Compound & Case & Functional & Remark & Ionization energy of occupied level 9, counted from the highest, degenerate levels grouped [eV] & Ionization energy of occupied level 10, counted from the highest, degenerate levels grouped [eV] & Ionization energy of occupied level 11, counted from the highest, degenerate levels grouped [eV] & Ionization energy of occupied level 12, counted from the highest, degenerate levels grouped [eV] & Ionization energy of occupied level 13, counted from the highest, degenerate levels grouped [eV] & Ionization energy of occupied level 14, counted from the highest, degenerate levels grouped [eV] \\
\hline
gaseous SOF4 & name: thionyl tetrafluoride & G0W0@ωB97X-D3(BJ)//ωB97X-D3(BJ) & not checked against measurements & 20.3 & 21.9 & 22.4 & 25.6 & 34.5 & 38.4 \\